At the RPBE//rev-vdW-DF2 level, SiI₃N(CH₃)₂_ad → N(CH₃)₂_ad + SiI₃_ad on ZrSi₂(021) (Si-term., c < a < b) (remark: the path may rise further; only an estimate, as no saddle converged; the top lies below the separated reactants or products) shows an E_TS relative to the gas-phase reactant of 0.31 eV.

According to optB88-vdW//rev-vdW-DF2, the loss of one H atom from adsorbed BH₃ to the Mo(110) surface, leaving BH₂* and H*, at a chlorine precoverage of 8.9 atoms per nm² (A = 1.12 nm²) (remark: the same calculation in rev-vdW-DF2 missed its lab check on clean surfaces' barriers; any barrier to entering the layer is left out) has an E_TS relative to the gas-phase reactant of -0.61 eV.

According to r2SCAN+rVV10//rev-vdW-DF2, the reaction Si3H8* → SiH3SiH2* + SiH3* on Si-terminated tetragonal MoSi2(112) precovered with 16.9 Si per nm² (A = 1.24 nm²) (remark: the same calculation in rev-vdW-DF2 missed its lab check on clean surfaces' barriers; the layer has a lower arrangement that the search missed; the surface itself rearranges; counts from the reactant's rearranged layer) has an E_TS relative to the gas-phase reactant of 0.08 eV and a change in apparent activation energy relative to the clean surface, both measured from the gas phase of 0.11 eV.

According to rev-vdW-DF2, Al(CH₃CH(CH₂)CH₃)2I* → Al(CH₃CH(CH₂)CH₃)2* + I* on the Al/Sc-terminated Al₃Sc(111) surface (remark: this method missed its lab check) has an E_TS relative to the gas-phase reactant of -2.05 eV.

At the r2SCAN+rVV10//rev-vdW-DF2 level, the reaction Ru(chd)(CO)3* → Ru(chd)(CO)2* + CO* on Al-terminated RuAl(100) (chd: 1,3-cyclohexadiene) (remark: the same calculation in rev-vdW-DF2 missed its lab check; DFT didn't follow the whole path) shows an E_TS relative to the gas-phase reactant of -0.90 eV.

At the RPBE//rev-vdW-DF2 level, the reaction Ru(EtCp)2* → Ru(cyclo[C(CH2CH3)CCHCHCH])(EtCp)* + H* on Ru(10-15) precovered with 1.2 (EtCp) per nm² (1.69 nm² cell) shows an E_TS relative to the gas-phase reactant of 1.20 eV and a change in apparent activation energy relative to the clean surface, both measured from the gas phase of 0.89 eV.

According to r2SCAN+rVV10//rev-vdW-DF2, the reaction HCl* → Cl* + H* on Si-terminated CoSi2(111) precovered with 8.1 Cl per nm² (A = 1.12 nm²) (remark: the same calculation in rev-vdW-DF2 missed its lab check on clean surfaces' barriers; the barrier may be too high, as the path starts above the reactants' lowest state; the surface itself rearranges) has an E_TS relative to the gas-phase reactant of 1.67 eV and a change in apparent activation energy relative to the clean surface, both measured from the gas phase of 1.68 eV.

According to optB88-vdW//rev-vdW-DF2, the reaction SiI3N(C(CH3)(NCH3))(CH3)* → SiI2N(C(CH3)(NCH3))(CH3)* + I* on Si-terminated MnP-type RhSi(011) (axes b < a < c) (remark: the same calculation in rev-vdW-DF2 missed its lab check) has an E_TS relative to the gas-phase reactant of -1.66 eV.

According to optB88-vdW//rev-vdW-DF2, the reaction CoCp2* → Co(cyclo[CCHCHCHCH])(Cp)* + H* on Co/Si-terminated CoSi(100) precovered with 20.5 Co per nm² (A = 1.56 nm²) (remark: the same calculation in rev-vdW-DF2 missed its lab check on clean surfaces' barriers) has an E_TS relative to the gas-phase reactant of -1.12 eV and a change in apparent activation energy relative to the clean surface, both measured from the gas phase of 0.06 eV.

According to RPBE//rev-vdW-DF2, the reaction Ru(acac)3* → Ru(CH3C(O)CC(CH3)O)(acac)2* + H* on Ru/Si-terminated CsCl-type RuSi(110) (acac: acetylacetonate) (remark: the barrier may be too low, as DFT didn't follow the whole path) has an E_TS relative to the gas-phase reactant of 2.95 eV.

At the RPBE//rev-vdW-DF2 level, cyclo[CH(SiI₃)CHCHCHCH](ads) → cyclo[CH(SiI₂)CHCHCHCH](ads) + I(ads) over Si-terminated TaSi₂ (10-12) shows an E_TS relative to the gas-phase reactant of 1.41 eV.

According to RPBE//rev-vdW-DF2, splitting of chemisorbed SiH₄ into adsorbed SiH₃ and a hydrogen adatom on Si-terminated WSi₂(112) with the tetragonal structure has an E_TS relative to the gas-phase reactant of 0.70 eV.

At the r2SCAN+rVV10//rev-vdW-DF2 level, the reaction Al(dmap)I2* → AlI2* + dmap* on Al/Ni-terminated NiAl(110) (dmap: 1-dimethylamino-2-propoxide) (remark: the same calculation in rev-vdW-DF2 missed its lab check; the barrier may be far too high, as the path may not begin at the reactant's lowest pose; DFT didn't follow the whole path) shows an E_TS relative to the gas-phase reactant of -0.78 eV.

According to optB88-vdW//rev-vdW-DF2, the loss of one Cl atom from adsorbed RhCl(PF₃)₂ to the Rh(111) surface, leaving Rh(PF₃)₂* and Cl*, at a hydrogen precoverage of 5.1 atoms per nm² (A = 1.57 nm²) (remark: the same calculation in rev-vdW-DF2 missed its lab check on clean surfaces' barriers) has an E_TS relative to the gas-phase reactant of -3.22 eV and a change in apparent activation energy relative to the clean surface, both measured from the gas phase of 0.11 eV.

At the RPBE//rev-vdW-DF2 level, SiCl₃F* → SiCl₂F* + Cl* on the Si-terminated NiSi₂(111) surface shows an E_TS relative to the gas-phase reactant of 1.24 eV.

According to RPBE//rev-vdW-DF2, the reaction SiCl3OCH3* → SiCl2OCH3* + Cl* on Si-terminated NbSi2(10-12) (remark: DFT didn't follow the whole path) has an E_TS relative to the gas-phase reactant of 1.14 eV.

At the RPBE//rev-vdW-DF2 level, the reaction Ir(MeCp)(chd)* → Ir(cyclo[C(CH2)CHCHCHCH])(chd)* + H* on Ir(111) precovered with 7.4 O per nm² (1.61 nm² cell, chd: 1,3-cyclohexadiene) (remark: the barrier may be too high, as the path starts above the reactants' lowest state; any barrier to entering the layer is left out) shows an E_TS relative to the gas-phase reactant of 1.75 eV.

According to optB88-vdW//rev-vdW-DF2, the surface reaction AlH₂Cl* → AlHCl* + H* on the Al-terminated γ-TiAl(110) surface (remark: the same calculation in rev-vdW-DF2 missed its lab check) has an E_TS relative to the gas-phase reactant of -1.87 eV.

At the rev-vdW-DF2 level, the reaction NiCp2* → Ni(Cp)* + (Cp)* on Ni/Si-terminated NiSi(111) precovered with 1.9 (Cp) per nm² (A = 1.54 nm²) (remark: this method missed its lab check on clean surfaces' barriers; any barrier to entering the layer is left out; DFT didn't follow the whole path) shows an E_TS relative to the gas-phase reactant of -0.15 eV.

At the r2SCAN+rVV10//rev-vdW-DF2 level, I loss from SiClI₃* to give SiClI₂* and I* on the Si-terminated (210) facet of TiSi (axis convention b < c < a) (remark: the same calculation in rev-vdW-DF2 missed its lab check; it probably has a faster way to split) shows an E_TS relative to the gas-phase reactant of -1.99 eV.

At the optB88-vdW//rev-vdW-DF2 level, the reaction CoCp(CO)2* → Co(cyclo[CCHCHCHCH])(CO)2* + H* on Al/Co-terminated CoAl(110) (remark: the same calculation in rev-vdW-DF2 missed its lab check; it probably has a faster way to split) shows an E_TS relative to the gas-phase reactant of -2.38 eV.

According to optB88-vdW//rev-vdW-DF2, SiCl₃OC(CH₃)(CHC(CH₃)(O))_ads → acac_ads + SiCl₃_ads on IrSi(011) (Si termination, b < a < c) (acac: acetylacetonate) (remark: the same calculation in rev-vdW-DF2 missed its lab check) has an E_TS relative to the gas-phase reactant of -0.51 eV.

According to RPBE//rev-vdW-DF2, the cleavage of adsorbed SiI₃N(C(CH₃)(NCH₃))(CH₃) into surface-bound N,N'-dimethylacetamidinate and SiI₃ on the nickel-terminated (100) face of delta-Ni₂Si (axes chosen so that b < a < c) (Me-amd: N,N'-dimethylacetamidinate) (remark: the path may rise further; only an estimate, as no saddle converged; further bonds break past the saddle) has an E_TS relative to the gas-phase reactant of -0.02 eV.

At the RPBE//rev-vdW-DF2 level, the reaction CH3CH2CH3* → CH3CH2CH2* + H* on Al-terminated θ-CuAl2(001) shows an E_TS relative to the gas-phase reactant of 1.68 eV.